DFT results

DD-RSH-CAM gives a F interstitial in 3C-carborundum (remark: this charge state isn't settled) a distance from the F atom to its nearest neighbour, C (charge +1) of 1.49 Å and a distance from the F atom to its nearest neighbour, Si (charge -1) of 1.87 Å.